rVV10 run on monoclinic GeSb2Se2Te2 in Cm, I substituting for Te (next to 3 Sb), sublattice concentration 1/12 finished: cell parameter a = 7.343 Å, b = 4.252 Å, c = 27.24 Å, mean dopant-site bond length (CN = 3) = 3.248 Å, per-atom volume change ΔV/V_0 = 0.981 %
DFT (r2SCAN) run on tetragonal Pd2NpGe2 in I4/mmm, (100) surface plane, d_slab = 4.1 Å finished: total magnetic moment per atom = 0.83 μ_B/atom